Simulation summary

r²SCAN predicts that an As_O center in rutile tin dioxide (charge state +3, As relaxed off-center, resembling an interstitial–vacancy pair) has a displacement of As from the lattice site of 1.27 Å.